Calculated properties

Calculations on gaseous GeMe3(NC4H8) (name: trimethyl(pyrrolidino)germane) with G0W0@ωB97X-D3(BJ)//ωB97X-D3(BJ) yield an IE of occupied level 13, numbered from the top with degenerate levels merged of 18.9 eV and an IE of occupied level 14, numbered from the top with degenerate levels merged of 19.1 eV.